First-principles data

Al₂As₄BeGe (I4̄, no. 82)
functional: r²SCAN+rVV10
shear modulus G: 50 GPa
elastic modulus (E): 124 GPa

intermetallic VNi (P4/mmm, no. 123)
functional: r2SCAN
shear modulus G: 92 GPa
elastic modulus (E): 243 GPa

HfCo₂Si₂ (hafnium cobalt silicide) (I4/mmm, no. 139)
functional: r2SCAN
shear modulus G: 123 GPa
elastic modulus (E): 308 GPa

Y₃MnSi₅ (yttrium manganese silicide) (P6̄2m, no. 189)
functional: r2SCAN
shear modulus G: 68 GPa
elastic modulus (E): 166 GPa

Mg4ON2 (Fd-3m)
functional: r²SCAN+rVV10
shear modulus G: 79 GPa
elastic modulus (E): 193 GPa

LaO₆TeY (P321, no. 150)
functional: r2SCAN
shear modulus G: 33 GPa
elastic modulus (E): 90 GPa

CuN₂O₆ (Pmc2₁, no. 26)
functional: r²SCAN+U+rVV10
shear modulus G: 8 GPa
elastic modulus (E): 21 GPa

N₃Sc₄Si (P6₃/mmc, no. 194)
functional: r2SCAN
shear modulus G: 125 GPa
elastic modulus (E): 299 GPa

BN₂O₄Rb₂Y₃ (P6₃/mmc, no. 194)
functional: r2SCAN
shear modulus G: 43 GPa
elastic modulus (E): 112 GPa

BaRe2P2 (I4/mmm)
functional: r2SCAN
shear modulus G: 30 GPa
elastic modulus (E): 83 GPa

B₃C₁₅Cs₂ (P6₃/mmc, no. 194)
functional: r2SCAN
shear modulus G: 54 GPa
elastic modulus (E): 135 GPa

NaBiS₂ (sodium bismuth sulfide) (P2/c, no. 13)
functional: r²SCAN+rVV10
shear modulus G: 31 GPa
elastic modulus (E): 77 GPa

Zr3TiIn4Si6Te2 (Amm2)
functional: r2SCAN
shear modulus G: 36 GPa
elastic modulus (E): 88 GPa

H₄S₂Sc₂Zr₃ (I4/mmm, no. 139)
functional: r2SCAN
shear modulus G: 37 GPa
elastic modulus (E): 100 GPa

intermetallic LiNiSn (F4̄3m, no. 216)
functional: r²SCAN+rVV10
shear modulus G: 21 GPa
elastic modulus (E): 57 GPa

Cd₅Mn₂O₈ (cadmium manganese oxide) (Immm, no. 71)
functional: r²SCAN+U
shear modulus G: 52 GPa
elastic modulus (E): 139 GPa